| Formula | Case | Theory | Shortest Ti-Ru distance [Å] | Bader charge of the Ti solute [e] | Expansion normal to the boundary, relative to the clean one [Å] |
|---|---|---|---|---|---|
| Ti solute at the (202̄1)[12̄10] STGB in hcp Ru | taking the place of ruthenium atoms, 1.39 solute atoms per square nanometre | r2SCAN | 2.69 | 1.47 | 0.02 |